DFT results

| crystal | space group | system | functional | A_iso(¹³C) [MHz] | b(¹³C) (where A∥ = a + 2b) [MHz] | N↑ − N↓ in the atom's Voronoi cell [electrons] | net p-electron spin within the atom's projector augmented-wave sphere [electrons] |
|---|---|---|---|---|---|---|---|
| 4H-SiC | P6₃mc, no. 186 | carbon vacancy paired with substitutional aluminum on the silicon site, 4H polytype, charge -2, spin 1/2, on the hexagonal site of Si and the quasi-cubic site of C, about Cs symmetry, nucleus: C with 4 Si at 1.85 to 1.91 Å, 3.73 Å from the atom with the most spin, mean of 2 alike | HSE06 | 2.75 | 1.02 | 0.009 | 0.004 |